strained cells' stresses (r2SCAN) predicts that Ag2BeGeO4 (Pc, No. 7) (temperature: 300, bands: hse06, carriers: holes, doping: 19) has a longitudinal modulus CL as entered in AMSET of 160 GPa.
strained cells' stresses (r2SCAN) predicts that KCaBiCl6 (P-31c) has a longitudinal modulus CL as entered in AMSET of 23 GPa.
strained cells' stresses (r2SCAN) gives Mg3BN3 (P63cm) (temperature: 900, bands: hse06, carriers: holes, doping: 19) a longitudinal modulus CL as entered in AMSET of 165 GPa.
strained cells' stresses (r2SCAN) predicts that chalcopyrite ZnSiAs2 (temperature: 600, bands: hse06, carriers: holes, doping: 19) has a longitudinal modulus CL as entered in AMSET of 142 GPa.